| compound | space group | system | functional | average DOS within approximately ±0.2 eV of the Fermi level [states/eV per atom] | Fermi velocity averaged over the Fermi surface [10⁵ m/s] |
|---|---|---|---|---|---|
| NiCuAl2 | P4/mmm | +1.2% biaxial strain in the (001) plane | r2SCAN meta-GGA | 0.240 | 8.992 |